When the reactant complex of the gas-phase protolysis Al(CH3)2Cl + (CH3)3CNH2 → Al((CH3)3CNH)(CH3)Cl + CH4 (singlet) is calculated with ωB97M-V//ωB97X-D3(BJ) (remark: not checked against measurements), the H − H(separated reactants) at 298 K is -128.4 kJ/mol.

We ran ωB97M-V//ωB97X-D3(BJ) on the reactant complex of the gas-phase protolysis Sc(OH)Br2 + H2O → Sc(OH)2Br + HBr (singlet) (remark: not checked against measurements) and found that its H − H(separated reactants) at 298 K is -114.0 kJ/mol.

We ran PW6B95-D3(BJ)//ωB97X-D3(BJ) on the post-reaction complex for the gas-phase ligand metathesis InF3 + SiCl(CH3)3 → InClF2 + SiF(CH3)3 (singlet) (remark: not checked against measurements) and found that its H − H(separated reactants) at 298 K is -177.3 kJ/mol.

When the reactant complex of the gas-phase ligand exchange ZrHCl3 + AlH3 → ZrH2Cl2 + AlH2Cl (singlet) is calculated with r²SCAN-D4//ωB97X-D3(BJ) (remark: not checked against measurements), the H − H(separated reactants) at 298 K is -164.2 kJ/mol.

We ran PW6B95-D3(BJ)//ωB97X-D3(BJ) on an intermediate in the gas-phase ligand metathesis WOCl4 + In(CH3)3 → WO(CH3)Cl3 + In(CH3)2Cl (singlet, with both the old and the new bonds) (remark: not checked against measurements) and found that its H − H(separated reactants) at 298 K is -21.2 kJ/mol.

We ran r²SCAN-D4//ωB97X-D3(BJ) on the reactant complex (RC) of the oxidative addition Ni(CO)3(g) + H2S(g) → NiH(SH)(CO)3(g) (singlet) (remark: not checked against measurements) and found that its H − H(separated reactants) at 298 K is -61.9 kJ/mol.

We ran ωB97M-V//ωB97X-D3(BJ) on the association complex formed by MoBr4 and SiH(CH3)3 in the gas phase before they exchange ligands to yield MoHBr3 and SiBr(CH3)3 (triplet) (remark: not checked against measurements) and found that its H − H(separated reactants) at 298 K is -40.2 kJ/mol.

We ran ωB97M-V//ωB97X-D3(BJ) on the encounter complex in the gas-phase protolytic reaction of Sn(CH3O)Cl with CH3OH yielding Sn(CH3O)2 and HCl (singlet) (remark: not checked against measurements) and found that its H − H(separated reactants) at 298 K is -59.4 kJ/mol.

We ran r²SCAN-D4//ωB97X-D3(BJ) on the product-side complex Ni(acac)Cl···SiCl3OC(CH3)(CHC(CH3)(O)) formed in the gas-phase ligand exchange of Ni(acac)2 with SiCl4 (triplet; acac: acetylacetonate) (remark: not checked against measurements; a ground state's spin is unsure) and found that its H − H(separated reactants) at 298 K is -31.5 kJ/mol.

We ran PW6B95-D3(BJ)//ωB97X-D3(BJ) on the reactant complex of the gas-phase abstraction W((CH3)3CN)2(N(CH3)2)2 + CH3 → W((CH3)3CN)2(CH3NCH2)(N(CH3)2) + CH4 (doublet) (remark: not checked against measurements) and found that its H − H(separated reactants) at 298 K is -10.6 kJ/mol.

We ran ωB97M-V//ωB97X-D3(BJ) on the reactant complex of the gas-phase ligand exchange WOF4 + SiCl(CH3)3 → WOClF3 + SiF(CH3)3 (singlet) (remark: not checked against measurements) and found that its H − H(separated reactants) at 298 K is -45.0 kJ/mol.

When an intermediate of the gas-phase addition MoO2(acac)2 + BH3 → MoH(O)(BH2O)(acac)2 (singlet, with both the old and the new bonds; acac: acetylacetonate) is calculated with r²SCAN-D4//ωB97X-D3(BJ) (remark: not checked against measurements), the H − H(separated reactants) at 298 K is -101.8 kJ/mol.

We ran PW6B95-D3(BJ)//ωB97X-D3(BJ) on the reactant complex of the gas-phase protolysis Co(acac)2 + (CH3)2NNH2 → Co(CH3N(CH3)NH)(acac) + Hacac (quartet; Hacac: acetylacetone (enol), acac: acetylacetonate) (remark: not checked against measurements) and found that its H − H(separated reactants) at 298 K is -52.4 kJ/mol.

When an intermediate of the gas-phase reaction Hf(CH3O)(MeCp)2(CH3) + HOSiH2OSiH2OH → Hf(OSiH2OSiH2OH)(CH3O)(MeCp)(CH3) + MeCpH (singlet, whose only reacting bonds are the old H-O and the new H-C; path: direct proton transfer from the second OH; second reactant: a molecular model of a pair of neighbouring silanols; surface modeled: silica; MeCpH: 1-methylcyclopentadiene) is calculated with PBE0-D3(BJ)//ωB97X-D3(BJ) (remark: not checked against measurements), the H − H(separated reactants) at 298 K is -64.1 kJ/mol.

We ran ωB97M-V//ωB97X-D3(BJ) on the product complex of the gas-phase ligand exchange MoH2(EtCp)2 + SiH2Cl2 → MoH(EtCp)2Cl + SiH3Cl (singlet) (remark: not checked against measurements) and found that its H − H(separated reactants) at 298 K is 1.2 kJ/mol.

When the product-side complex Cu(acac)Cl···SiCl3OC(CH3)(CHC(CH3)(O)) formed in the gas-phase ligand exchange of Cu(acac)2 with SiCl4 (doublet; acac: acetylacetonate) is calculated with r²SCAN-D4//ωB97X-D3(BJ) (remark: not checked against measurements), the H − H(separated reactants) at 298 K is -17.7 kJ/mol.

We ran PBE0-D3(BJ)//ωB97X-D3(BJ) on the product-side complex of the gas-phase protolysis RhF6 + CH3C(O)OH = Rh(CH3C(O)O)F5 + HF (quartet) (remark: not checked against measurements) and found that its H − H(separated reactants) at 298 K is -110.2 kJ/mol.

We ran r²SCAN-D4//ωB97X-D3(BJ) on the product complex of the gas-phase reaction Hf(CH3)2Cp2 + Si(NH2)4 → Hf(CH3)2(NH2)Cp + Si(NH2)3(cyclo[CHCHCHCHCH]) (singlet; second reactant: a molecular model of an amino group; surface modeled: silicon nitride) (remark: not checked against measurements) and found that its H − H(separated reactants) at 298 K is 91.8 kJ/mol.

We ran PBE0-D3(BJ)//ωB97X-D3(BJ) on the reactant complex of the gas-phase ligand exchange WOF4 + SiH3N(CH3)2 → WO(N(CH3)2)F3 + SiH3F (singlet) (remark: not checked against measurements) and found that its H − H(separated reactants) at 298 K is -85.9 kJ/mol.

When the reactant complex for gas-phase abstraction from Al(C2H5)3 by atomic fluorine to give Al(CH3CH)(C2H5)2 and HF (doublet) is calculated with PW6B95-D3(BJ)//ωB97X-D3(BJ) (remark: not checked against measurements), the H − H(separated reactants) at 298 K is -396.3 kJ/mol.

When an intermediate in the gas-phase ligand metathesis Ta(CH3)2Br3 + Al(CH3)3 → Ta(CH3)3Br2 + Al(CH3)2Br (singlet, with both the old and the new bonds) is calculated with PW6B95-D3(BJ)//ωB97X-D3(BJ) (remark: not checked against measurements), the H − H(separated reactants) at 298 K is -37.9 kJ/mol.

When the reactant complex of the gas-phase abstraction Ti(N(CH3)2)2Cl2 + NH2 → Ti(CH3NCH2)(N(CH3)2)Cl2 + NH3 (doublet) is calculated with ωB97M-V//ωB97X-D3(BJ) (remark: not checked against measurements), the H − H(separated reactants) at 298 K is -40.3 kJ/mol.

When the reactant complex of the gas-phase ligand exchange TiHCpCl2 + BH3 → TiH2CpCl + BH2Cl (singlet) is calculated with r²SCAN-D4//ωB97X-D3(BJ) (remark: not checked against measurements), the H − H(separated reactants) at 298 K is -174.7 kJ/mol.

We ran PBE0-D3(BJ)//ωB97X-D3(BJ) on the encounter complex in the gas-phase protolytic reaction of Hf(CH3O)2(OH)2 with H2O yielding Hf(CH3O)(OH)3 and CH3OH (singlet) (remark: not checked against measurements) and found that its H − H(separated reactants) at 298 K is -47.7 kJ/mol.